DFT results

HSE06 on r2SCAN geometries gives a Ga atom (neighbours O at 1.82, 1.85, 1.93 and 2.12 Å; nearest metal Ga at 2.78 Å; 1.74 Å from the defect) with the most spin in its sphere at an O vacancy (charge +1; the missing O was bonded to 2 Ga and 1 Zn; nearest metals Ga at 1.6 Å, Ga at 1.7 Å, Zn at 2.2 Å, Ga at 2.9 Å and Ga at 3.2 Å) in Ga-Zn-O in the amorphous phase (Ga:Zn at. ratio 5:1) (remark: not checked against measurements; a learned potential made the glass; this method's Ga and In couplings were 30 to 70% too small in two measured radicals; the isotropic part lacks core polarization; this form is never the stable one in HSE06) a Ga-69 isotropic HFCC of 1262 MHz, a ⁶⁹Ga hyperfine tensor principal component with the smallest absolute value of 1217 MHz, an intermediate-magnitude ⁶⁹Ga A-tensor principal component of 1220 MHz and a ⁶⁹Ga hyperfine coupling Azz (largest-magnitude principal value) of 1347 MHz.

r2SCAN+rVV10 predicts that substitutional magnesium on the molybdenum site (Mg_Mo) in 3R-MoS₂ has a nearest-neighbour distance dNN of Mg (neighbour: S), charge 0 of 2.50 Å, a displacement of Mg from the lattice site in charge state 0 of 0.02 Å, a nearest-neighbour distance dNN of Mg (neighbour: S), charge -1 of 2.49 Å, a displacement of Mg from the lattice site in charge state -1 of 0.02 Å, a nearest-neighbour distance dNN of Mg (neighbour: S), charge -2 of 2.49 Å and a displacement of Mg from the lattice site in charge state -2 of 0.01 Å.

DFT (PBEsol) gives NiAl(110) / TaN(0001) (WC type, Ta-terminated) coincidence interface containing interstitial O (solute coverage 1 atom per 1.51 nm², 13:20 coincidence cell, 16.1° rotation, TaN strained 1.5% and -0.6%) (remark: not checked against measurements; an idealized interface, with no sites tried inside the TaN) a minimum segregation energy over all sites, referenced to an interstitial site in bulk NiAl (negative = attractive) of -2.49 eV.

ωB97M-V//ωB97X-D3(BJ) predicts that AlF₂⁺ formation from gas-phase AlOF₂ (e⁻ + AlOF₂ → AlF₂⁺ + O + 2e⁻) (remark: not checked against measurements) has a thermochemical threshold Eth(0 K) of 13.21 eV.

r2SCAN meta-GGA predicts that an O atom (bonded to 1 In, 1 Ga and 1 Zn at 1.82 to 2.09 Å) in amorphous In-Ga-Zn oxide (In:Ga:Zn = 1:1:2) (defect-free, quenched sample 6) (remark: such values missed their lab check; a learned potential made the glass) has a ¹⁷O NMR quadrupolar coupling parameter C_Q of 4.65 MHz and an electric-field-gradient (EFG) asymmetry η of 0.64.

RPBE on rescaled r2SCAN geometries predicts that a free-standing 0.75 nm diameter [100] nanowire of Mo in Im-3m (9 atoms per repeat) (remark: functionals differ widely on its moments) has a density of states at the Fermi level of 1.50 states/(eV atom).

r2SCAN+rVV10 gives Hf₀.₅Zr₀.₅O₂:Al (Pca2₁, 6.25% cation-site substitution, 1.56% of O sites vacant for charge balance) (zero pressure, one Hf₁₅Zr₁₅Al₂O₆₃ SQS) an effective coordination number of O of 3.3 and an average bond length of O of 2.113 Å.

ωB97M-V//r2SCAN+rVV10 gives the reaction AlH2* + F* + H2(g) → AlH3* + HF(g) at the added Al atom (originally bonded to 5 F) on α-AlF₃ (011̄2) surface with one additional AlF₃ unit on it (1.92 nm² slab cell) (remark: not checked against measurements; a state may be metastable) an energy of reaction for ligand uptake of 2.30 eV.

HSE06 hybrid DFT gives V_O near the a-ZrO₂/a-Al₂O₃ interface (distance to interface 2 = 4.2 Å, in a-Al₂O₃, Al coordination number 3) (remark: one site in one model; one charge is only metastable; includes a wider rearrangement of the stack; a lower structure may be missing; this method missed its lab check) a thermodynamic charge-state transition energy (+2/+1) measured from the valence band top of amorphous ZrO₂ of 5.28 eV, a CTL (+2/+1) depth below the a-ZrO₂ CBM of -0.22 eV, a thermodynamic charge-state transition energy (+2/+1) measured from the valence band top of amorphous Al₂O₃ of 5.03 eV and a CTL (+2/+1) depth below the a-Al₂O₃ CBM of 0.41 eV.

r2SCAN + dilute-defect thermodynamics gives Al vacancy in Al3Ni in Pnma (the 8d Al site) (remark: not checked against measurements) a low-temperature effective formation energy at exact stoichiometry of 1.62 eV.

HSE06 hybrid DFT gives a three-coordinated Si dangling-bond site (all three neighbours Si) near the interface of Al₂O₃/SiO₂ on a Si(001) substrate (d = 0.7 Å into Si, interface 4: lower Si(001)/SiO₂) (remark: one site in one model; shallow levels aren't counted) a thermodynamically stable charge state with the Fermi level at the Si valence band maximum of 0.00 e and a defect charge state with the Fermi level at the Si conduction band edge of -1 e.

rev-vdW-DF2 gives the reaction TaBr₅* + AlCl₃* → AlBrCl₃* + TaBr₄* on the Al-terminated Al₃Ta(110) surface (remark: close to its periodic image, so may depend on the cell's size; further bonds break past the saddle) a Ta-Br bond length in the transition state (breaking bond) of 3.29 Å, a Br–Al distance in the transition state, forming bond of 2.94 Å, a magnitude of the imaginary frequency at the transition state in the rigid-slab approximation of 66 1/cm, a Bader charge on the adsorbate in the transition state (net) of -3.58 e and a zero-point energy correction to the forward activation energy of -0.01 eV.

r2SCAN meta-GGA predicts that interstitial H in zinc-blende InP in F-43m (net spin 1 μB at charge 0 and 0 μB at charge -1, in a metastable form at charge 0) (remark: one charge is never the lowest (negative U); from an extrapolated curve; such barriers missed their lab check, and real ones can be far lower) has a classical electron capture barrier at charge 0 from the configuration coordinate diagram of 0.00 eV, an Eb (Marcus), electron capture, q = 0 of 0.02 eV, a classical barrier for hole capture at charge state -1 (configuration-coordinate diagram) of 0.00 eV and a Marcus barrier for hole capture in charge state -1 of 0.02 eV.

RPBE//rev-vdW-DF2 gives the elementary step SiH₃N(CH₃)₂* → N(CH₃)₂* + SiH₃* over the Si termination of C49-TiSi₂(021) indexed with a < c < b (remark: the surface itself rearranges; the barrier may be too low, as DFT didn't follow the whole path) an activation energy from the adsorbed reactant of 0.57 eV and an energy of the activated complex relative to the reactant in the gas phase of 0.55 eV.

CCSD(T)//ωB97X-D3(BJ) predicts that the SiF⁺ + CF₃ + 2e⁻ channel in electron ionization of gas-phase Si(CF₃)F (remark: not checked against measurements) has a thermochemical threshold Eth(0 K) of 10.39 eV.

DLPNO-CCSD(T)/CBS//B3LYP-D4 plus ωB97M-V/SMD solvation gives the aqueous cleavage of the Si-C bond of Si(OSiH3)3-CH3 (a cluster model of a low-k organosilicate) by water (3 further explicit waters, in pure water, an alternative to the lowest path found, associative path) (remark: this method missed its lab check) a free energy of activation ΔG_act (25 °C, max. rise from reactants or any prior minimum) of 226.5 kJ/mol.

PBEsol ΔSCF on r2SCAN+rVV10 geometries gives a surface Al atom (bonded to 3 N, and to Cl of the adsorbate; level with the adsorbate-free surface's top heavy atom; Al-N 1.78 to 1.90 Å, Al-adsorbate Cl 2.36 Å; one of 2 alike) beside intact adsorbed HfCl4 on bare AlN(101̄0) surface (θ = 1.08 nm⁻²) (remark: its lab check passed, but had no case like this; its calibration, in a metal, may not carry over) an Al 2p3/2 core-level binding energy (CLBE, from the surface's pre-adsorption vacuum level, aligned to one measured peak) of 78.00 eV.

transition-state theory on optB88-vdW//r2SCAN+rVV10 predicts that the reaction O-H* + Ru(tmm)(CO)3 → O-Ru(CO)3(tmm·H)* (Ru(tmm)(CO)3 = tricarbonyl(trimethylenemethane)ruthenium) at a full inhibitor layer of trimethoxy(phenyl)silane (bound by SiPh(OMe)3 + H* → SiC8H11O2* + CH4O; 2.1 per nm²) on amorphous SiO₂ surface bearing 4.1 OH groups per nm² (in-plane cell area 1.45 nm², pressure of the gas 10 Pa) (remark: not checked against measurements; one patch of a glass that a learned potential made; the slab has a lower form; with estimated vibrations) has an Arrhenius activation energy for reaction from the adsorbed state (250 °C) of 1.59 eV, a decadic logarithm of the rate coefficient in s⁻¹ for reaction out of the adsorbed state at 250 °C of -3.4, a log10 of the reverse rate constant in s⁻¹ at 250 °C of 4.1 and a log10 of forward reaction events per site per second at 250 °C, disregarding the reverse reaction of -9.8.

r2SCAN on r2SCAN+rVV10 geometries gives an unsupported (110) slab of rutile GeO₂ (space group P42/mnm) containing 4 cation layers (2×1 slab, coverage of 2 H₂O per 36 Å² on each face) (remark: not checked against measurements) an energy with respect to bulk rutile (P42/mnm) and gas-phase H₂O at 0 K of -39.8 meV per cation.

r2SCAN meta-GGA predicts that an O atom (bonded to 3 Ga; 2.98 Å from the defect) at an O vacancy (charge 0; the missing O was bonded to 1 In and 2 Ga; nearest metals Ga at 1.5 Å, Ga at 1.7 Å, In at 2.4 Å, In at 3.2 Å and Ga at 3.6 Å) in amorphous InGaZnO₄ quenched at 3 K/ps (remark: not checked against measurements; a learned potential made the glass; with the core hole its sign may differ) has an initial-state contribution to the O 1s binding energy shift from the average over O atoms in the defect-free film of 0.58 eV and an initial-state ΔBE(O 1s) vs. the same atom without the defect of -0.24 eV.

r2SCAN meta-GGA gives substitutional calcium on the aluminum site (Ca_Al) in sapphire (Al₂O₃) (lowest formation energy configuration for each q) (remark: the supercell may bias an open shell's anisotropy; not checked against measurements) a gradient of formation energy against tensile biaxial strain, (001) plane, charge +1, p-type limit (EF at VBM) of -261 meV/%, a rate of change of the formation energy with uniaxial-stress tensile strain along [100], q = +1, Fermi energy at the valence band edge, lowest value over orientations of -105 meV/% and a strain coefficient of the formation energy (tension positive) for uniaxial loading along [100] with free lateral relaxation, most positive over orientations, charge +1, Fermi level at EV of -67 meV/%.

LAK predicts that LaIrSi in P213 (r2SCAN structure) has a ρ₀λ product (constant mean free path approximation) of 34.0 ×10⁻¹⁶ Ω m².

rev-vdW-DF2 gives the reaction Ta((CH3)3CN)* → Ta* + (CH3)3CN* on Si-terminated TaSi2(10-12) (remark: this method missed its lab check) an activation energy from the adsorbed reactant of 1.14 eV.

r2SCAN meta-GGA predicts that V_O near the a-Al₂O₃/a-In₃GaZn₂O₈ interface (at a depth of 0.1 Å in amorphous In₃GaZn₂O₈ from interface 1, with 1 Al, 1 Ga and 1 In nearest neighbors, EF = E_VBM of a-In₃GaZn₂O₈, relative to molecular O₂) (remark: one site in one model; a lower structure may be missing; not checked against measurements) has an E^f (q = +2) of -0.02 eV.